PBEsol ΔSCF on r²SCAN+rVV10 geometries gives a B atom (bonded to 3 Cl, and to O of the surface) of intact adsorbed BCl3 on pristine monoclinic HfO₂(001) (coverage 0.95 per nm²) (remark: not checked against measurements; the surface is metastable, as it has a lower form; at best metastable, as a reacted form is lower; a bond of the surface opens) a XPS chemical shift of B 1s vs. B bonded to 3 Cl in BCl₃(g) of -1.36 eV.

rev-vdW-DF2 predicts that a 2-atom Pt cluster on monolayer MoSe2 (lowest form found, unreacted with the surface) (remark: the same calculation in r2SCAN+rVV10 missed its lab check; the program warned about an electronic state; the flat form isn't level) has a binding energy per atom relative to free atoms (positive = bound) of 3.07 eV.

hybrid DFT (HSE06) gives Sc_Si–Oᵢ in 4H-silicon carbide (4H polytype, charge +1, spin 1, on the quasi-cubic site of Si, about C1 symmetry, nucleus: O with 1 C at 1.37 Å, 1 Si at 1.68 Å and 1 Sc at 2.03 Å, part of the defect, 1.37 Å from the atom with the most spin) (remark: the ground state is unsure) an isotropic ¹⁷O HFCC of -6.14 MHz, an anisotropic ¹⁷O hyperfine coupling constant b (A∥ = a + 2b) of -6.06 MHz, an e²qQ/h for ¹⁷O of 8.69 MHz, an asymmetry parameter η of 0.77, a net spin within the atom's Voronoi cell of 0.087 electrons and an atomic s spin population ρs (PAW sphere) of 0.002 electrons.

transition-state theory on r²SCAN+rVV10 gives a single Au adatom on Nb(100) (remark: this method missed its lab check on barriers; the prefactor is assumed, and may be tenfold off) a kex per path, adatom ↔ surface atom (T = 25 °C) of 1.8e-08 s⁻¹, a kex per path, adatom ↔ surface atom (T = 100 °C) of 0.00018 s⁻¹, a kex per path, adatom ↔ surface atom (T = 250 °C) of 6.5 s⁻¹ and a kex per path, adatom ↔ surface atom (T = 400 °C) of 2200 s⁻¹.

DFT-PBEsol gives the band of the symmetric N-H stretch of hydrogen-bonded NH2 bonded to Si (one mode per cell) at the reacting site before the step N-H* + Hf(NMe2)4 → N-Hf(NMe2)3* + HNMe2 on amorphous Si3N4 with 4.3 NH2 and 4.3 NH per nm² (1.2 nm² cell) (remark: not checked against measurements; one small patch, and a learned potential made the glass) an out-of-plane IR intensity per cell of 2.0 km/mol.

B3LYP-D4/C-PCM predicts that the second intermediate in the aqueous cleavage of the Ge-Ge bond of Ge(OH)F2-GeH3 (a cluster model of germanium) by water (3 further explicit waters, in pure water, associative path; at this point: with the bond broken and a new group on the center) has a distance between the central Ge and the leaving Ge of 4.191 Å.

r²SCAN ΔSCF on r²SCAN+rVV10 geometries predicts that a C atom (bonded to 3 H and N; one of 2 alike) of intact adsorbed SiMe3(NMe2) on pristine InP(110) (coverage 0.68 per nm²) (remark: not checked against measurements) has a C 1s binding energy shift vs. C bound to 3 H and N in gas-phase DMATMS of -0.60 eV, an initial-state C 1s CLS (ref.: C bonded to 3 H and N in gas-phase DMATMS) of 1.20 eV and a ΔBE_FS(C 1s) (final-state term, vs C bonded to 3 H and N in gas-phase Me3SiNMe2) of -1.80 eV.

harmonic transition-state theory on r²SCAN+rVV10//rev-vdW-DF2 predicts that the reaction Ti(cyclo[CCHCHCHCH])(Cp)* → Ti(Cp)* + cyclo[CCHCHCHCH]* on Si/Ti-terminated C54-TiSi2(131) (axes a < b < c) (remark: the same calculation in rev-vdW-DF2 missed its lab check on barriers; an adsorbate's ring lies on the surface, and has nearly left its metal; the saddle has no imaginary mode on a rigid slab) has a base-10 logarithm of the forward reaction rate constant in s⁻¹ at 200 °C of 6.4, a base-10 logarithm of the forward reaction rate constant in s⁻¹ at 300 °C of 7.5 and a base-10 logarithm of the forward reaction rate constant in s⁻¹ at 400 °C of 8.3.

DFT (r2SCAN) gives an ordered alloy formed by replacing 1 out of every 16 Ru atoms with Mg in ruthenium metal (Ru) [P6₃/mmc] (neutral Ru15Mg cell of symmetry P-6m2, in tension along [0001], other stresses relaxed) (remark: run without spin, though a magnetic state lies lower at the highest stress) a dilatation at 15% applied strain in tension of 8.7 %, a dilatation at 17.5% applied strain in tension of 10.1 % and a dilatation at 20% applied strain in tension of 11.5 %.

RPBE on r²SCAN+rVV10 geometries predicts that the Mo/o-Hf₀.₅Zr₀.₅O₂/Mo stack in short circuit ((001)-oriented Pca2_1 film, (110)-oriented metal) (8 cation planes thick, ordered alloy, bcc Mo strained to fit the film, abrupt single-domain model, polarization counted from cubic fluorite, with 1/2 O added and 1/2 H added for each outermost cation at its top interface, polarized toward the top interface) (remark: not checked against measurements) has an Ez in the film (+z along the out-of-plane polarization) of -0.2 MV/cm.

PBEsol (partly with r²SCAN force constants) + T-matrix and Boltzmann transport gives Alᵢ in magnesia (MgO) (charge +1, no free-carrier scattering, 1e20 defects/cm³) (remark: the same calculation in r2SCAN missed its lab check on dopants that give free carriers; the defect's scattering is probably a little low) a phonon thermal conductivity kph at 300 K for a Casimir length of 20 nm of 13.0 W/(m K), a phonon thermal conductivity kph at 300 K for a Casimir length of 100 nm of 18.0 W/(m K) and a phonon thermal conductivity kph at 300 K for a Casimir length of 1000 nm of 23.2 W/(m K).

DFT (r2SCAN) predicts that a Si vacancy with added 3 H near the interface of pseudomorphic Si0.5Ge0.5 on Si(001) (3.4 Å into the Si from interface 1) (remark: one site in one model; shallow levels aren't counted) has a lowest-energy charge state with the Fermi level at the Si₀.₅Ge₀.₅ valence band edge of 0.00 e and a charge state with the lowest formation energy for EF at the CBM of Si₀.₅Ge₀.₅ of -1 e.

r²SCAN+rVV10 predicts that F₂ on the clean Ti-terminated TiN(111) surface (coverage 1.08 per nm², reacted: split into 2 × F (on Ti), 1 F-F bond opened) (remark: the slab's magnetism is unchecked; the slab's magnetism is probably much exaggerated) has a nonlocal correlation contribution to the adsorption energy (dispersion) of -0.14 eV.

PBE0-D3(BJ)//ωB97X-D3(BJ) gives the reactant complex of the gas-phase protolysis NbCl5 + CH3C(O)OH → Nb(CH3C(O)O)Cl4 + HCl (singlet) (remark: not checked against measurements) a H − H(separated reactants) at 298 K of -85.0 kJ/mol.

optB88-vdW//rev-vdW-DF2 gives the reaction SiHCl₃* → SiHCl₂* + Cl* on Si-terminated PtSi(011) (axes b < a < c) precovered with 15.8 Si per nm² (1.58 nm² cell) (remark: the same calculation in rev-vdW-DF2 missed its lab check on clean surfaces' barriers; the surface itself rearranges; the layer rearranges into a lower form than its reference; the layer rearranges into a higher form than its reference, and a lower one may exist; the search may have missed a lower arrangement of the layer; the saddle is mainly another motion than the bond's breaking) a reverse Ea relative to isolated adsorbed products of 1.79 eV.

r²SCAN-D4/SMD//B3LYP-D4 gives the SiH₂(SiH₃)-SiH₃ + HO₂⁻ reaction in water (Si–Si bond oxidation, silicon cluster model) (4 further explicit waters, etchant at 1 mol/L, an alternative to the lowest path found, multistep oxidation) (remark: this method missed its lab check) a Gibbs energy of activation at 25 °C taken as the largest increase from the reactants or any preceding minimum of 33.5 kJ/mol.